First-principles data

Si(Ta) in bcc tantalum metal was studied in DFT (PBEsol) (remark: this method missed its lab check), where its relaxation volume equals -4.5 Å³, its slope of the formation energy with tensile biaxial strain in the (110) plane equals 56 meV/% and its slope of the formation energy with tensile strain under uniaxial stress along [100] equals 15 meV/%.
Ga on Al's site next to a vacancy of N in wurtzite AlN (P63mc) (in its lowest form at each charge) was studied in DFT (r2SCAN) (remark: not checked against measurements), where its relaxation volume (charge 0) equals 0.9 Å³, its slope of the formation energy with tensile biaxial strain in the (001) plane (charge 0) equals -9 meV/%, its slope of the formation energy with tensile strain under uniaxial stress along [100] (charge 0, minimum over orientations) equals -19 meV/% and its slope of the formation energy with tensile strain under uniaxial stress along [100] (charge 0, maximum over orientations) equals 29 meV/%.
Within HSEsol, Va(La) in rhombohedral lanthanum aluminum oxide (energetically preferred configuration in each charge state) (remark: rough, as the host's stress is far from linear; not checked against measurements) is found to have a relaxation volume (charge -1, Fermi level at the valence band top) of 0.0 Å³ and a relaxation volume (charge -1, Fermi level at the conduction band bottom) of 1.8 Å³.
Within DD-r2SCAN, Ta(Ga) in beta-gallia (C2/m) (energetically preferred configuration in each charge state) (remark: not checked against measurements) is found to have a relaxation volume (charge +2, Fermi level at the valence band top) of 6.2 Å³, a relaxation volume (charge +2, Fermi level at the conduction band bottom) of 20.6 Å³, a slope of the formation energy with tensile biaxial strain in the (001) plane (charge +2, Fermi level at the valence band top) of -74 meV/% and a slope of the formation energy with tensile strain under uniaxial stress along [100] (charge +2, Fermi level at the valence band top) of 3 meV/%.